DFT results

α-alumina (R-3c), Ta(i), net spin 1 μB at charge 0 and 2 μB at charge -1, in a metastable form at charge 0
functional: DD-r2SCAN
remark: one charge is never the lowest (negative U); the spin is unsure; one vibration describes it poorly; such values missed their lab check
Huang Rhys factor (charge 0, from the geometry of charge -1): 48
effective phonon energy (charge 0, along the 0/-1 configuration coordinate): 42 meV
effective phonon energy (charge -1, along the 0/-1 configuration coordinate): 47 meV

zinc-blende ZnS (F-43m), P on S's site, net spin 0 μB at charge +1 and 1 μB at charge 0
functional: HISS
remark: a lower electronic state was found; one vibration describes it poorly; such values missed their lab check
Huang Rhys factor (charge +1, from the geometry of charge 0): 32
effective phonon energy (charge +1, along the +1/0 configuration coordinate): 33 meV
Huang Rhys factor (charge 0, from the geometry of charge +1): 110
effective phonon energy (charge 0, along the +1/0 configuration coordinate): 27 meV

β-Ga2O3 (C2/m), P on O's site, on the O site with 4 Ga neighbours at a mean 2.01 Å, and after taking an electron on the O site with 3 Ga neighbours at a mean 1.87 Å, net spin 0 μB at charge +7 and 1 μB at charge +6
functional: DD-r2SCAN
remark: it has rearranged away from the named sites; the same atoms are lower as another defect; one charge is never the lowest (negative U); an unsure charge correction; one vibration describes it poorly; from an extrapolated curve; such values missed their lab check
Huang Rhys factor (charge +6, from the geometry of charge +7): 89

α-quartz germanium dioxide, S(O), net spin 0 μB at charge +2 and 1 μB at charge +1, in a metastable form at charge +2
functional: HISS
remark: the same atoms are lower as another defect; a lower electronic state was found; one vibration describes it poorly; such values missed their lab check
Huang Rhys factor (charge +2, from the geometry of charge +1): 78
effective phonon energy (charge +2, along the +2/+1 configuration coordinate): 36 meV
Huang Rhys factor (charge +1, from the geometry of charge +2): 200
effective phonon energy (charge +1, along the +2/+1 configuration coordinate): 16 meV
emission width at 0 K (electron capture at charge +2): 0.60 eV

4H-silicon carbide, P(C)–H(i) complex, on the hexagonal site of C, net spin 0 μB at charge +2 and 1 μB at charge +1, in a metastable form at charge +2
functional: DFT (r2SCAN)
remark: one charge is never the lowest (negative U); the pair isn't bound at some charges; one vibration describes it poorly; such values missed their lab check
Huang Rhys factor (charge +2, from the geometry of charge +1): 8.9
effective phonon energy (charge +2, along the +2/+1 configuration coordinate): 176 meV
effective phonon energy (charge +1, along the +2/+1 configuration coordinate): 75 meV

cubic yttrium oxide (Ia-3), O(i), net spin 0 μB at charge 0 and 1 μB at charge -1, in a metastable form at charge 0
functional: DD-r2SCAN
remark: a lower electronic state was found; one charge is never the lowest (negative U); one vibration describes it poorly; from an extrapolated curve; such values missed their lab check
Huang Rhys factor (charge -1, from the geometry of charge 0): 150

gallium nitride (GaN), Fe(Ga)–H(i) complex, net spin 5 μB at charge +1 and 4 μB at charge 0, in a metastable form at charge +1
functional: HISS
remark: one vibration describes it poorly; such values missed their lab check
Huang Rhys factor (charge +1, from the geometry of charge 0): 12
effective phonon energy (charge +1, along the +1/0 configuration coordinate): 55 meV
Huang Rhys factor (charge 0, from the geometry of charge +1): 22
effective phonon energy (charge 0, along the +1/0 configuration coordinate): 58 meV
emission width at 0 K (hole capture at charge 0): 0.28 eV

low quartz (silica), C(Si)–Ge(Si) complex, net spin 1 μB at charge +1 and 0 μB at charge 0
functional: hybrid DFT (HSE06)
remark: one vibration describes it poorly; from an extrapolated curve; such values missed their lab check
Huang Rhys factor (charge +1, from the geometry of charge 0): 67